Calculated properties

Formula & System & Theory & Remark & Result \\
\hline
an isolated pair of neutral Nb and Ir atoms & lowest electronic state found, relative to the separate atoms & scalar-relativistic MP2 & not checked against measurements; lacks spin-orbit coupling, which matters here; far from CCSD(T), as second order isn't enough & interatomic potential at 1.5 Å 9.893 eV; interatomic potential at 1.6 Å 1.527 eV; interatomic potential at 1.8 Å -6.353 eV \\
isolated neutral Ta–Au diatomic system & lowest electronic state found, relative to the separate atoms & scalar-relativistic Hartree-Fock & not checked against measurements & interatomic potential at 1 Å 306.8 eV \\
isolated neutral Zn–Kr diatomic system & lowest electronic state found, relative to the separate atoms & scalar-relativistic Hartree-Fock & not checked against measurements & interatomic potential at 0.6 Å 978.1 eV; interatomic potential at 0.7 Å 559.4 eV; interatomic potential at 0.8 Å 318.3 eV; interatomic potential at 0.9 Å 191.3 eV; interatomic potential at 1 Å 121.0 eV; interatomic potential at 1.1 Å 79.48 eV \\
isolated neutral Ga–Te diatomic system & lowest electronic state found, relative to the separate atoms & scalar-relativistic Hartree-Fock & not checked against measurements; the basis may hold a barely bound electron too tightly & interatomic potential at 0.4 Å 4635.6 eV \\
isolated neutral Te–Xe diatomic system & lowest electronic state found, relative to the separate atoms & scalar-relativistic r2SCAN & not checked against measurements & interatomic potential at 1.4 Å 75.56 eV; interatomic potential at 1.5 Å 53.30 eV; interatomic potential at 1.6 Å 37.44 eV; interatomic potential at 1.8 Å 18.07 eV; interatomic potential at 2 Å 8.466 eV; interatomic potential at 2.2 Å 3.901 eV \\
isolated neutral Fe–Te diatomic system & lowest electronic state found, relative to the separate atoms & scalar-relativistic PBE0 & not checked against measurements & interatomic potential at 2.2 Å -2.264 eV \\
isolated neutral Mo–Te diatomic system & lowest electronic state found, relative to the separate atoms & scalar-relativistic MP2 & not checked against measurements & interatomic potential at 2.4 Å -2.147 eV \\
isolated neutral Co–Kr diatomic system & lowest electronic state found, relative to the separate atoms & scalar-relativistic ωB97M-V & not checked against measurements & interatomic potential at 1.2 Å 44.71 eV; interatomic potential at 1.3 Å 29.14 eV; interatomic potential at 1.4 Å 18.96 eV; interatomic potential at 1.5 Å 12.38 eV; interatomic potential at 1.6 Å 8.140 eV; interatomic potential at 1.8 Å 3.733 eV \\
isolated neutral Ar–As diatomic system & lowest electronic state found, relative to the separate atoms & scalar-relativistic ωB97M-V & not checked against measurements & interatomic potential at 1.1 Å 73.61 eV; interatomic potential at 1.2 Å 49.18 eV; interatomic potential at 1.3 Å 32.86 eV; interatomic potential at 1.4 Å 22.08 eV; interatomic potential at 1.5 Å 15.00 eV; interatomic potential at 1.6 Å 10.34 eV \\
an isolated pair of neutral Co and Hf atoms & lowest electronic state found, relative to the separate atoms & scalar-relativistic r2SCAN & not checked against measurements & interatomic potential at 0.7 Å 676.8 eV; interatomic potential at 0.8 Å 371.9 eV; interatomic potential at 0.9 Å 210.2 eV \\
isolated neutral Ar–Sr diatomic system & lowest electronic state found, relative to the separate atoms & scalar-relativistic MP2 & not checked against measurements & interatomic potential at 0.4 Å 2478.2 eV; interatomic potential at 0.45 Å 1767.8 eV; interatomic potential at 0.5 Å 1287.4 eV; interatomic potential at 0.6 Å 743.0 eV; interatomic potential at 0.7 Å 469.2 eV; interatomic potential at 0.8 Å 311.2 eV \\
isolated neutral Na–Ti diatomic system & lowest electronic state found, relative to the separate atoms & scalar-relativistic ωB97M-V & not checked against measurements & interatomic potential at 0.125 Å 11901.9 eV; interatomic potential at 0.15 Å 8658.0 eV; interatomic potential at 0.2 Å 4964.9 eV; interatomic potential at 0.25 Å 3103.8 eV; interatomic potential at 0.3 Å 2090.5 eV; interatomic potential at 0.35 Å 1490.3 eV \\
isolated neutral Rh–Os diatomic system & lowest electronic state found, relative to the separate atoms & scalar-relativistic ωB97M-V & not checked against measurements & interatomic potential at 0.4 Å 7714.9 eV; interatomic potential at 0.45 Å 5341.4 eV; interatomic potential at 0.5 Å 3780.0 eV; interatomic potential at 0.6 Å 2042.5 eV; interatomic potential at 0.7 Å 1169.8 eV; interatomic potential at 0.8 Å 679.6 eV \\
isolated neutral Se–Pd diatomic system & lowest electronic state found, relative to the separate atoms & scalar-relativistic ωB97M-V & not checked against measurements & interatomic potential at 0.8 Å 454.6 eV; interatomic potential at 0.9 Å 284.2 eV; interatomic potential at 1 Å 175.4 eV; interatomic potential at 1.1 Å 107.7 eV; interatomic potential at 1.2 Å 66.37 eV; interatomic potential at 1.3 Å 40.64 eV \\
an isolated pair of neutral As and W atoms & lowest electronic state found, relative to the separate atoms & scalar-relativistic LDA & not checked against measurements; lacks spin-orbit coupling, which matters here & interatomic potential at 1 Å 182.3 eV; interatomic potential at 1.1 Å 114.6 eV; interatomic potential at 1.2 Å 72.64 eV; interatomic potential at 1.3 Å 45.57 eV; interatomic potential at 1.4 Å 27.69 eV; interatomic potential at 1.5 Å 15.63 eV \\
isolated neutral Se–Mo diatomic system & lowest electronic state found, relative to the separate atoms & scalar-relativistic PBE0 & not checked against measurements & interatomic potential at 0.3 Å 8975.9 eV; interatomic potential at 0.35 Å 5998.5 eV; interatomic potential at 0.4 Å 4170.3 eV; interatomic potential at 0.45 Å 3026.6 eV; interatomic potential at 0.5 Å 2196.8 eV; interatomic potential at 0.6 Å 1163.7 eV \\